DFT results

LaLiMg$_2$ (space group P4$_2$/mmc, #131) / DFT-r2SCAN / product of λ and the phonons' mean square energy: 71 meV² / logarithmic mean energy of the phonons that couple in r2SCAN: 11.6 meV